First-principles data

Cs4SrCaMg2Bi4 in Ama2 | SevenNet-0 (machine-learned potential) (remark: doubtful: it relaxed to a cell whose proportions differ from the given one's by over 8%) | B_0: 17 GPa